{"compound": "Cu3GaS4", "space_group": "I-42m, No. 121", "method": "r2SCAN+rVV10", "ΔEf [eV/atom]": -0.5}
{"compound": "Ba2BiO6Sc", "space_group": "Fm-3m, No. 225", "method": "r²SCAN", "theoretical band gap [eV]": 2.4}
{"compound": "Sb2Te3", "space_group": "C2/m, No. 12", "experiment": "Sb2Te3 (R-3m): cohesive energy 2.53 eV per atom (heats of formation); Sb2Te3 (rhombohedral, R-3m): density 6.5 g/cm³", "method": "r2SCAN+rVV10", "calculated density [g cm⁻³]": 6.26, "energy relative to competing phases [meV per atom]": 35, "cohesive energy Ec [eV/atom]": 2.71}
{"compound": "Hf2N", "space_group": "P4_2/mnm, No. 136", "system": "dilute Sb dopant", "method": "r²SCAN", "dissolution energy of antimony [eV]": 3.56, "antimony solution energy E_sol at saturation [eV]": 4.95, "change in supercell volume due to one Sb atom [Å^3]": 3.4}